Q: What does r2SCAN+rVV10 give for antipolar Pbca-Hf$_{0.5}$Zr$_{0.5}$O$_{2}$ with 6.25% of the host cations replaced by calcium and 3.12% of the oxygen sites left vacant to compensate (stress-free, one quasi-random Hf15Zr15Ca2O62 cell)?
A: The effective coordination number of O is 3.4 and the average bond length of O is 2.137 angstrom.

Q: What does r2SCAN+rVV10 give for the antipolar Pbca phase of ZrO$_{2}$ with 6.25% of the cations replaced by La, another 6.25% by Gd and 3.12% of the O atoms removed for charge compensation (stress-free, one quasi-random Zr28La2Gd2O62 cell)?
A: The effective coordination number of O is 3.3 and the average bond length of O is 2.157 angstrom.

Task: estimate the r2SCAN+rVV10 result for antipolar orthorhombic (Pbca) Hf0.5Zr0.5O2 with Sc on 6.25% of the cation sites and compensating vacancies on 1.56% of the O sites (clamped to the polar phase's (111) plane at +2% biaxial strain, in its own lowest orientation, one quasi-random Hf15Zr15Sc2O63 cell).
Answer: effective coordination number of O 3.4 and average bond length of O 2.150 angstrom

Task: estimate the r2SCAN+rVV10 result for layered hexagonal GaN (layers constrained to be planar) co-doped with 2.08% Zn on the cation sublattice and 2.08% O on the anion sublattice (stress-free, one quasi-random Ga47ZnN47O cell).
Answer: effective coordination number of O 3.1 and average bond length of O 1.937 angstrom

Task: estimate the r2SCAN+rVV10 result for La-doped monoclinic Hf$_{0.5}$Zr$_{0.5}$O$_{2}$ (P21/c) with La on 12.5% of cation sites and charge-compensating vacancies on 3.12% of O sites (clamped to the polar phase's (111) plane at +2% biaxial strain, in its own lowest orientation, one quasi-random Hf14Zr14La4O62 cell).
Answer: effective coordination number of O 3.2 and average bond length of O 2.138 angstrom

Task: estimate the r2SCAN+rVV10 result for t-phase Hf$_{0.5}$Zr$_{0.5}$O$_{2}$ (space group P42/nmc) with 3.12 cation% Ce (stress-free, one quasi-random Zr16Hf15CeO64 cell).
Answer: effective coordination number of O 3.3 and average bond length of O 2.153 angstrom

Task: estimate the r2SCAN+rVV10 result for La-doped monoclinic Hf$_{0.5}$Zr$_{0.5}$O$_{2}$ (P21/c) with La on 6.25% of cation sites and charge-compensating vacancies on 1.56% of O sites (clamped to the polar phase's (001) plane at -3% biaxial strain, in its own lowest orientation, one quasi-random Hf15Zr15La2O63 cell).
Answer: effective coordination number of O 3.3 and average bond length of O 2.112 angstrom

Task: estimate the r2SCAN+rVV10 result for layered hexagonal ZnO co-doped with 4.17 cat% Na and 4.17 cat% Sc, held flat (stress-free, one quasi-random Zn44Na2Sc2O48 cell).
Answer: effective coordination number of O 4.4 and average bond length of O 2.032 angstrom